Computed values

hexagonal La<sub>6</sub>FeGe<sub>2</sub> (space group P-62m, hexagonal); r2SCAN meta-GGA; volume: 28.8 Å^3/atom